Computed values

With RPBE//rev-vdW-DF2, we obtain for cyclo[C(CH2CH3)CH2CH2CH2CHCH]* + * → cyclo[C(CH2CH3)CH2CH2CHCHCH]* + H* over Mo(111) a forward activation barrier from the adsorbed reactant of 0.27 eV.
Calculations on O elimination from cyclo[CH(O)CHCH2CH2CHCH]* on Rh(211) to give chd* + O* (chd: 1,3-cyclohexadiene) with rev-vdW-DF2 (remark: this method missed its lab check) yield a forward activation barrier from the adsorbed reactant of 0.41 eV.
Calculations on the reaction Ta((CH3)3CN)(N(CH3)2)(NH)* → Ta((CH3)3CN)(HN(CH3)2)N* on N-terminated ε-TaN(10-11) with optB88-vdW//rev-vdW-DF2 (remark: the same calculation in rev-vdW-DF2 missed its lab check) yield a forward activation barrier from the adsorbed reactant of 1.62 eV.
Calculations on surface decomposition of Ir(C2H4)* to Ir* + C2H4* over Ir(211) with rev-vdW-DF2 (remark: this method missed its lab check) yield a forward activation barrier from the adsorbed reactant of 0.67 eV.
With r²SCAN+rVV10//rev-vdW-DF2, we obtain for the reaction SiF2* → SiF* + F* on Ni-terminated δ-Ni2Si(100) (axes b < a < c) (remark: the same calculation in rev-vdW-DF2 missed its lab check) a forward activation barrier from the adsorbed reactant of 0.96 eV and a transition-state energy referenced to the vapour-phase reactant of -1.78 eV.
Calculations on the reaction Ru(Cp)* → Ru(cyclo[CCHCHCHCH])* + H* on Ru(0001) precovered with 3.9 O per nm² (1.02 nm² cell) with RPBE//rev-vdW-DF2 (remark: the top lies below the separated reactants or products) yield a forward activation barrier from the adsorbed reactant of 1.33 eV, an activation energy of the reverse reaction from the separately adsorbed products of -0.01 eV and a difference in gas-referenced transition-state energy between the covered and clean surfaces (covered − clean) of 0.59 eV.
With RPBE//rev-vdW-DF2, we obtain for the surface reaction SiH2I2(a) → SiH2I(a) + I(a) on the Si termination of hexagonal MoSi2(10-11) (remark: the surface itself rearranges; the reactant is unbound in this method, so this means little) a forward activation barrier from the adsorbed reactant of 0.63 eV.
Calculations on the bond scission of adsorbed COOH that gives CO2* and H* on platinum (111) with rev-vdW-DF2 (remark: this method missed its lab check) yield a forward activation barrier from the adsorbed reactant of 0.76 eV.
With rev-vdW-DF2, we obtain for the dissociation of adsorbed CH3C(CH)NH into adsorbed CH3C(CH)N and H on the Al/Ni-terminated NiAl(110) surface (remark: this method missed its lab check) a forward activation barrier from the adsorbed reactant of 1.31 eV.
Calculations on the elementary step AlCl2* + * → AlCl* + Cl* on θ-CuAl2(001) with Al termination with optB88-vdW//rev-vdW-DF2 (remark: the same calculation in rev-vdW-DF2 missed its lab check) yield a forward activation barrier from the adsorbed reactant of 0.45 eV.
Calculations on the reaction tmeda* → CH3N(CH3)CH2CHN(CH3)CH3* + H* on Ni/Si-terminated NiSi(010) (axes b < a < c) (tmeda: tetramethylethylenediamine) with rev-vdW-DF2 (remark: this method missed its lab check) yield a forward activation barrier from the adsorbed reactant of 1.05 eV and a transition-state energy referenced to the vapour-phase reactant of -0.48 eV.
With rev-vdW-DF2, we obtain for MoO(NH)Cl3* → MoO(NH)Cl2* + Cl* on the Mo/N-terminated β-Mo2N(001) surface (remark: this method missed its lab check) a forward activation barrier from the adsorbed reactant of 0.08 eV.
With rev-vdW-DF2, we obtain for the dissociation of adsorbed AlH3F into adsorbed AlH2F and H on the Al/Ir-terminated IrAl(110) surface (remark: this method missed its lab check; the barrier may be too low, as DFT didn't follow the whole path) a forward activation barrier from the adsorbed reactant of 0.19 eV.
With rev-vdW-DF2, we obtain for the reaction PF3* → PF2* + F* on Si-terminated IrSi(011) (axes b < a < c) (remark: this method missed its lab check) a forward activation barrier from the adsorbed reactant of 0.36 eV and a transition-state energy referenced to the vapour-phase reactant of -0.94 eV.
With rev-vdW-DF2, we obtain for the surface step Ti(NH)(ads) → Ti(ads) + NH(ads) on TiN(100) with mixed N/Ti termination (remark: this method missed its lab check) a forward activation barrier from the adsorbed reactant of 2.28 eV.
With rev-vdW-DF2, we obtain for the reaction HN(CH3)2* → N(CH3)2* + H* on Al-terminated γ-TiAl(110) (remark: this method missed its lab check) a forward activation barrier from the adsorbed reactant of 1.06 eV and a transition-state energy referenced to the vapour-phase reactant of -0.09 eV.
Calculations on the reaction Ti(CH2)* → Ti* + CH2* on Si-terminated C49-TiSi2(021) (axes a < c < b) with RPBE//rev-vdW-DF2 (remark: the saddle has no imaginary mode on a rigid slab; an earlier saddle may be higher) yield a forward activation barrier from the adsorbed reactant of 0.23 eV.
Calculations on the loss of I from Al(N(CH3)2)3I* to form Al(N(CH3)2)3* + I* on the Al3Sc(111) facet with a mixed aluminum–scandium top layer with optB88-vdW//rev-vdW-DF2 (remark: the same calculation in rev-vdW-DF2 missed its lab check) yield a forward activation barrier from the adsorbed reactant of 0.41 eV.
With optB88-vdW//rev-vdW-DF2, we obtain for splitting of Co(PF2)(PF3)* into Co(PF2)* + PF3* on the mixed aluminum/cobalt-terminated CoAl(110) surface (remark: the same calculation in rev-vdW-DF2 missed its lab check; the saddle has no imaginary mode on a rigid slab; an earlier saddle may be higher) a forward activation barrier from the adsorbed reactant of 0.19 eV.
Calculations on C5H6(ad) → C5H5(ad) + H(ad) on NbSi2(10-12) (Si-terminated) with rev-vdW-DF2 (remark: this method missed its lab check; the surface itself rearranges) yield a forward activation barrier from the adsorbed reactant of 1.00 eV and a transition-state energy referenced to the vapour-phase reactant of -0.39 eV.
Calculations on loss of one H atom from adsorbed CH3CCH to the surface, forming CH2CCH* and H*, on Si-terminated TaSi2(10-12) with r²SCAN+rVV10//rev-vdW-DF2 (remark: the same calculation in rev-vdW-DF2 missed its lab check) yield a forward activation barrier from the adsorbed reactant of 0.71 eV and a transition-state energy referenced to the vapour-phase reactant of -2.00 eV.
With r²SCAN+rVV10//rev-vdW-DF2, we obtain for the surface reaction HF(ads) → F(ads) + H(ads) on Co(0001) (remark: the same calculation in rev-vdW-DF2 missed its lab check) a forward activation barrier from the adsorbed reactant of 0.47 eV and a transition-state energy referenced to the vapour-phase reactant of 0.25 eV.
With RPBE//rev-vdW-DF2, we obtain for the reaction AlH2(EtCp)* → AlH2* + (EtCp)* on Al-terminated RuAl(100) a forward activation barrier from the adsorbed reactant of 0.85 eV and a transition-state energy referenced to the vapour-phase reactant of -0.65 eV.
With RPBE//rev-vdW-DF2, we obtain for the dissociation of adsorbed CH3CHCH2 into adsorbed CH3CHCH and H on the Hf/N-terminated HfN(100) surface (remark: the program warned about an electronic state) a forward activation barrier from the adsorbed reactant of 0.98 eV and a transition-state energy referenced to the vapour-phase reactant of 0.75 eV.
Calculations on the reaction SiOCH3* → CH3O* + Si* on Si-terminated HfSi(210) (axes b < c < a) with rev-vdW-DF2 (remark: this method missed its lab check) yield a forward activation barrier from the adsorbed reactant of 0.44 eV.
With RPBE//rev-vdW-DF2, we obtain for the reaction SiCl3OCH(CH2N(CH3)2)(CH3)* → SiCl2OCH(CH2N(CH3)2)(CH3)* + Cl* on Si-terminated NiSi2(111) (remark: the reactant is unbound in this method, so this means little) a forward activation barrier from the adsorbed reactant of 1.13 eV.
With RPBE//rev-vdW-DF2, we obtain for the reaction TaCp(CO)2* → TaCp(CO)* + CO* on Al-terminated Al3Ta(110) a forward activation barrier from the adsorbed reactant of 0.73 eV.
With r²SCAN+rVV10//rev-vdW-DF2, we obtain for the CH3N(C)CH2* fragmentation step giving CH3NC* + CH2* on an Cu(111) slab (remark: the same calculation in rev-vdW-DF2 missed its lab check; a stray imaginary mode, so a lower structure may lie near) a forward activation barrier from the adsorbed reactant of 0.90 eV.
Calculations on the surface reaction SiH3SiH2(ads) → SiH3(ads) + SiH2(ads) on Co/Si-terminated CoSi(100) with preadsorbed Si at a coverage of 12.8 nm⁻² (1.17 nm² cell) with optB88-vdW//rev-vdW-DF2 (remark: the same calculation in rev-vdW-DF2 missed its lab check on clean surfaces' barriers) yield a forward activation barrier from the adsorbed reactant of 1.07 eV, an activation energy of the reverse reaction from the separately adsorbed products of 1.27 eV and a difference in gas-referenced transition-state energy between the covered and clean surfaces (covered − clean) of 2.20 eV.
With RPBE//rev-vdW-DF2, we obtain for the dissociation of adsorbed C6H6 into adsorbed cyclo[CCHCHCHCHCH] and adsorbed H on W(110) a forward activation barrier from the adsorbed reactant of 0.89 eV and a transition-state energy referenced to the vapour-phase reactant of -0.08 eV.
Calculations on the reaction MoH(Cp)* → MoH* + (Cp)* on Si-terminated Mo3Si(110) with rev-vdW-DF2 (remark: this method missed its lab check) yield a forward activation barrier from the adsorbed reactant of 2.41 eV.